{"formula": "In2PaI4Cl2", "sg": "C2/m", "xc": "r²SCAN+rVV10", "energy above hull [meV/atom]": 48, "cohesive energy [eV/atom]": 3.43, "density [g/cm³]": 5.04, "formation energy with spin-orbit coupling [eV/atom]": -1.134}
{"formula": "Am4 B3 La1 O10", "sg": "Cm, No. 8", "xc": "r2SCAN", "site moments (La) [μB]": 0.03}
{"formula": "Lu1 Ni1 Sn1", "sg": "Pnma, No. 62", "xc": "r2SCAN", "computed band gap [eV]": 0.00}
{"formula": "F19 O5 V6", "sg": "P1, No. 1", "xc": "r²SCAN+U+rVV10", "volume [Å³/atom]": 11.9}